Computed values

When niobium-site vanadium in C15 NbCr2 (sublattice concentration 1/8) is calculated with HSE06, the density of states N(E) averaged over approximately EF ± 0.4 eV is 0.679 states/eV per atom.